crystal  system  method  remark  result
Si dangling bond (backed by two Si and one O) with added F near the interface of La-doped HfO2/SiO2 on Si(001)  0.5 Å deep in Si, interface 1, top SiO$_{2}$/Si(001) interface  HISS  one site in one model; the site was built around H, so may be tight; a lower structure may be missing; not checked against measurements  passivation energy E$_{pass}$ vs. molecular F$_{2}$ (E$_{F}$ = E$_{v}$ + E$_{g}$/2 of Si, exothermic if negative) -5.64 eV; passivation reaction energy ΔE$_{r}$ (products minus reactants, HF source, 1/2 H$_{2}$ by-product, E$_{F}$ at mid-gap of Si) -2.60 eV
O vacancy with added F near the amorphous SiO$_{2}$/amorphous InGaZnO$_{4}$ interface  1.3 angstroms inside the InGaZnO$_{4}$ (amorphous) from interface 1  HISS  one site in one model; a lower structure may be missing; not checked against measurements  DFT reaction energy of passivation against F$_{2}$ molecules, E$_{F}$ at mid-gap in amorphous InGaZnO$_{4}$ (negative values exothermic) -3.24 eV; E$_{reaction}$ (passivation by HF, −1/2 H$_{2}$) at E$_{F}$ = E$_{midgap}$ of a-InGaZnO$_{4}$, negative for exothermic -0.20 eV
V_O with 2 added F near the a-HfO$_{2}$/a-In$_{3}$GaZn$_{2}$O$_{8}$ interface  0.5 angstroms inside the In$_{3}$GaZn$_{2}$O$_{8}$ (amorphous) from interface 1  HSE06 hybrid DFT  one site in one model; a lower structure may be missing; not checked against measurements  DFT reaction energy of passivation against F$_{2}$ molecules, E$_{F}$ at mid-gap in amorphous In$_{3}$GaZn$_{2}$O$_{8}$ (negative values exothermic) -6.72 eV; ΔE for passivation by 2 HF with H$_{2}$ released, negative if exothermic, E$_{F}$ at mid-gap of a-In$_{3}$GaZn$_{2}$O$_{8}$ -0.91 eV
Si dangling bond (backed by three O) with added F near the interface of SiO2 on Si0.75Ge0.25(110) strained to Si  4.3 angstroms inside the SiO$_{2}$ (amorphous) from interface 2  HISS  one site in one model; the site was built around H, so may be tight; a lower structure may be missing; not checked against measurements  passivation energy referenced to molecular F$_{2}$ (negative = exothermic, E$_{F}$ at mid-gap of Si$_{0.75}$Ge$_{0.25}$) -6.22 eV; passivation reaction energy (negative if exothermic) from HF, releasing 1/2 H2 (Fermi level at mid-gap of Si0.75Ge0.25) -3.18 eV
Si dangling bond (backed by two N and one O) with added F near the interface of Si4O5N2 on Si(001)  4.1 angstroms inside the Si$_{4}$O$_{5}$N$_{2}$ (amorphous) from interface 1  r2SCAN meta-GGA  one site in one model; the site was built around H, so may be tight; a lower structure may be missing; not checked against measurements  passivation energy E$_{pass}$ vs. molecular F$_{2}$ (E$_{F}$ = E$_{v}$ + E$_{g}$/2 of Si, exothermic if negative) -4.75 eV; passivation reaction energy ΔE$_{r}$ (products minus reactants, HF source, 1/2 H$_{2}$ by-product, E$_{F}$ at mid-gap of Si) -1.93 eV
an As dangling bond (backed by two Ga and one In) with added F near the interface of Al2O3 on In0.5Ga0.5As(110)  1.0 Å into the In0.5Ga0.5As from interface 2, the lower (110) face of In0.5Ga0.5As against Al2O3  r2SCAN meta-GGA  one site in one model; the site was built around H, so may be tight; a lower structure may be missing; the passivant doesn't stay bonded at the defect; the defect moves or rebonds away from this site; not checked against measurements  passivation energy referenced to molecular F$_{2}$ (negative = exothermic, E$_{F}$ at mid-gap of In$_{0.5}$Ga$_{0.5}$As) -2.57 eV; passivation reaction energy (negative if exothermic) from HF, releasing 1/2 H2 (Fermi level at mid-gap of In0.5Ga0.5As) 0.24 eV
V_O with 2 added F near the a-HfO$_{2}$/a-InGaZn$_{4}$O$_{7}$ interface  0.6 angstroms inside the InGaZn$_{4}$O$_{7}$ (amorphous) from interface 1  HISS  one site in one model; a nearby site is lower; a lower state of another sort isn't counted; includes a wider rearrangement of the stack; a lower structure may be missing; not checked against measurements  DFT reaction energy of passivation against F$_{2}$ molecules, E$_{F}$ at mid-gap in amorphous InGaZn$_{4}$O$_{7}$ (negative values exothermic) -5.38 eV; ΔE for passivation by 2 HF with H$_{2}$ released, negative if exothermic, E$_{F}$ at mid-gap of a-InGaZn$_{4}$O$_{7}$ 0.70 eV
Si dangling bond (backed by two N and one O) with added F near the interface of Si2N2O on Si(001)  3.4 angstroms inside the Si$_{2}$N$_{2}$O (amorphous) from interface 2  r2SCAN meta-GGA  one site in one model; the site was built around H, so may be tight; a lower structure may be missing; not checked against measurements  passivation energy E$_{pass}$ vs. molecular F$_{2}$ (E$_{F}$ = E$_{v}$ + E$_{g}$/2 of Si, exothermic if negative) -4.19 eV; passivation reaction energy ΔE$_{r}$ (products minus reactants, HF source, 1/2 H$_{2}$ by-product, E$_{F}$ at mid-gap of Si) -1.37 eV